According to GGA-PBEsol, Bi₂KCsO₆ (space group Fm3̄m, No. 225) has a transverse elastic wave velocity in the polycrystal of 3.084 km/s and a Debye temperature Θ_D from the average sound velocity of 405.9 K.
According to GGA-PBEsol, the (11-20) surface of Ge3Si (space group R3m) (9.9 Å film, hydrogen-capped) has an ionization potential (IP) of 4.41 eV.
At the GGA-PBEsol level, the (110) surface plane of V₅S₄ (space group I4/m, No. 87) (t_film = 6.3 Å) shows an electronic density of states near the Fermi level (within about 0.2 eV) of 1.025 states/eV per atom.
At the GGA-PBE level, Cd on the Ga site in GaSb (on 1 of 16 sublattice sites) (remark: doubtful) shows an energy of substitution of 0.49 eV.
According to GGA-PBEsol, Ge on the Al site (next to 6 Al, 2 Cu, 2 Mo and 2 W) in Al₅CuMoW (space group P4/mmm, No. 123) (doped with 5% germanium) has an a of 3.759 angstrom, a unit cell dimension c of 8.158 angstrom, a ⟨d⟩ from the doped site to its 12 NNs of 2.752 angstrom and a volume change per atom of -0.042 %.
According to GGA-PBE, the (001) surface plane of karrooite (Ti₂MgO₅) (t_film = 5.1 Å) has an ionization potential (IP) of 6.03 eV.
According to LDA, Sn on the Mo site (site 1 of 2) in WMoN₂ (space group P6̄m2, No. 187) (doped with 11.1% tin) has an electronic density of states near the Fermi level (within about 0.4 eV) of 0.419 states/eV per atom.
According to HSE03, the (010) surface plane of SnZnPAs (space group Cc, No. 9) (t_film = 4.1 Å) has a calculated electronic band gap of 1.44 eV.
At the revPBE level, the (112̄0) surface plane of InBP₂ (space group R3m, No. 160) (t_film = 9.1 Å) shows a calculated smallest valence-to-conduction band gap at the same k-point of 0.590 eV.
At the PBE0@PBE level, Al₂AsSb (space group R3m, No. 160) shows a calculated electronic band gap of 1.75 eV.
At the GGA-PBE level, the (110) surface plane of Sn₂Ag (space group I4/mmm, No. 139) (t_film = 9.1 Å) shows a specific surface energy of 0.44 J/m^2.
At the r²SCAN level, the (110) surface plane of Al₂GaScN₄ (space group P4mm, No. 99) (t_film = 4.3 Å) shows an ionization potential (IP) of 4.32 eV.
According to LDA, a neutral Ge-on-Si antisite in Si2CGe (space group P-4m2) (under -1% of biaxial strain in the (001) plane (on the ordered crystal's own axes), 32-atom cell, from the pure elements) has a ΔE_f of 0.49 eV.
According to GGA-PBE, the (112̄0) surface plane of Cd₂PI (space group P3m1, No. 156) (t_film = 8.7 Å) has an electron affinity (EA) of 3.89 eV.
According to MACE-MPA-0 (machine-learned potential), Al₄ZnMgS₈ (space group F4̄3m, No. 216) has a cell volume per atom of 18.7 Å3/atom.
According to GGA-PBEsol, B on the N site in MoTiN₂ (space group P3̄m1, No. 164) (on 1 of 18 sublattice sites) has an energy of substitution of 3.06 eV.